First-principles data

nickel monoaluminide (space group Pm-3m), isolated [110] nanowire with a diameter of 0.47 nm, made, 6-atom Al3Ni3 repeat unit by DFT-r2SCAN (remark: magnetic here, unlike the bulk, perhaps spuriously; functionals differ widely on its moments; its moments gain little, and may vanish with more k-points) => electronic density of states at the Fermi energy, N(EF) 0.467 states/(eV atom)
AuAl (space group P21/m), randomly placed Au atoms on Al sites, 6.0 per 100 lattice sites, or 12% of the Al sites by DFT-PBEsol (remark: the perfect host distorts too; a cell changed shape, which a film might not allow) => electronic density of states at the Fermi energy, N(EF) 0.22 states/(eV atom)